First-principles data

compound	symmetry	functional	bulk modulus [GPa]	experiment
trigonal Ir3 Mg2 Ta1	P-3m1	r2SCAN meta-GGA	211	-
orthorhombic Ga1 Pt2 Sr3	Cmcm	r2SCAN meta-GGA	43	-
tetragonal Ba3 O7 Ta2	I4/mmm	r2SCAN meta-GGA	148	-
tetragonal Au2 Ca2 Hg1	P4/mbm	r²SCAN+rVV10	57	-
rhombohedral N4 Y3 Zr1	R-3m	r²SCAN+rVV10	196	-
monoclinic Mg1 O5 Ti2	C2/c	r²SCAN+U	177	Mg1 O5 Ti2 (karrooite (pseudobrookite type), Cmcm): bulk modulus = 165 GPa (ordered cations, K' fixed at 4, high-pressure X-ray diffraction)
tetragonal Cu1 Ga2 Pd6	P42/mnm	r2SCAN meta-GGA	176	-
TlSbSeS	P-1	r²SCAN+rVV10	25	-
tetragonal Hf1 Nb4 Sb4	I4/m	DFT (PBEsol)	107	-
Bi2S6O21	P-1	r2SCAN meta-GGA	32	-
monoclinic Fe3 Ni6 Zn1	P21/m	r2SCAN meta-GGA	190	-
orthorhombic Fe1 P1 Zr1	Pnma	DFT (PBEsol)	219	-
LuTi7N8	Fm-3m	r2SCAN meta-GGA	279	-
orthorhombic Sb1 Sn1 Ti1	Fddd	r2SCAN meta-GGA	91	-
Cs2Li2P2Se6	C2/m	r2SCAN meta-GGA	11	-
Li6Ba2Mg	C2/m	r2SCAN meta-GGA	13	-